Calculated properties

formula & symmetry & case & theory & result \\
\hline
Re₂S₃Se & P1̄ & 2D slab, 1L & r2SCAN+D3(BJ) & hole conductivity effective mass (directional harmonic mean) 0.860 mₑ \\
KAuCl2 & C2/m & (100) surface, 12.2 Å film & r2SCAN+SOC & IP 6.25 eV \\